First-principles data

- silver tetracyanoborate (AgBC4N4) (No. 215), Ni substitutional on Ag (Ni_Ag), substitution level 1/4: PBEsol net spin moment of the cell 1 μB, largest spin moment on one atom 0.881 μB
- L12 TaRh3 (Pm-3m), Cr substituting for Rh, 1 in 24: PBEsol (remark: doubtful) net spin moment of the cell 2.38 μB